Calculated properties

Crystal; Symmetry; Case; Theory; Remark; Result
Ru7Hf4Ge6; Im-3m, No. 229; Ru_Hf⁰ defect, supercell of 34 atoms; r2SCAN+SOC; -; electronic DOS in a window of about ±0.4 eV centered on the Fermi energy 0.612 states/eV per atom
Sc4AsSb2Bi; P2/m, No. 10; Bi_Sc⁰ defect (next to 1 As, 2 Bi and 3 Sb), supercell of 32 atoms; HSE06; -; electronic DOS in a window of about ±0.4 eV centered on the Fermi energy 0.125 states/eV per atom
NiCuAl; Cmcm; (001) surface, 7.6 Å film; r2SCAN; -; "nearest-neighbor distance averaged over all atoms 2.436 Å; film thickness (nucleus to nucleus) 5.808 Å; shortest interatomic distance d_min 2.398 Å"
infinite-layer NiLaO2; -; K_La defect, 1-in-8 replacement; r2SCAN; doubtful; near-EF spin polarization 14.00 %
Sc5AsTe5; C2/m, No. 12; V_Te⁰ defect (site 3 of 3), supercell of 33 atoms; MS-PBEl; -; electronic DOS in a window of about ±0.4 eV centered on the Fermi energy 0.445 states/eV per atom
SrBeF4; P21/c; Mg substituting for Be, 1 in 8; HSE06; -; "calculated largest spacing between adjacent energy levels near the Fermi level 9.469 eV; calculated gap between the highest occupied and lowest unoccupied levels 9.469 eV"
Pt12CrV3; Im-3m, No. 229; -; PBEsol; -; "electronic DOS in a window of about ±0.4 eV centered on the Fermi energy 0.982 states/eV per atom; near-EF spin polarization 58.49 %; largest single-site spin moment (m_max) 3.067 Bohr magnetons; MAE per atom (> 0 for easy axis) 0.000 meV per atom; magnetocrystalline anisotropy energy per unit volume (positive values favor an easy axis) 0.000 MJ/m³; M_orb for the most magnetic atomic species 0.087 Bohr magnetons"
AlPt2CaSi; P4/nmm, No. 129; C_i⁰ defect, 30 atoms per supercell, pure elements as reference; r2SCAN+SOC; doubtful: it includes the strain energy of another functional's geometry; formation energy E_f 1.95 eV